DFT results

Q: What does ωB97M-V/C-PCM//B3LYP-D4 give for the aqueous cleavage of the Zn-O bond of Zn(OH)(H2O)2-OSn(OH)3 (a cluster model of an oxide of In, Ga, Zn or Sn, such as IGZO or ITO) by oxalic acid (explicit solvation by 3 further H2O, 1 mol dm⁻³ etchant, mechanism in which the metal first coordinates the new ligand) (remark: this method missed its lab check; includes the metal's uptake of water; the metal may hold too few waters; forms with a further bridge, which can be much lower, were left out)?
A: The ΔG(separated reactants → reactant complex) at 25 °C is -103.2 kJ mol⁻¹, the G(TS1) − G(separated reactants) for Zn–O formation at 25 °C is -97.6 kJ mol⁻¹, the free-energy difference at 25 °C (first intermediate, with the bond intact and a non-water entering group attached to the metal, minus separated reactants) is -141.8 kJ mol⁻¹, the relative free energy of the bond-intact second intermediate bearing a new non-aqua ligand on the metal (25 °C, sum of isolated reactants set to zero) is -129.5 kJ mol⁻¹, the G(TS3, Zn-O breaking) − ΣG(isolated reactants) at 25 °C is -116.7 kJ mol⁻¹ and the Gibbs free energy of the product complex relative to the separated reactants at 25 °C is -113.5 kJ mol⁻¹.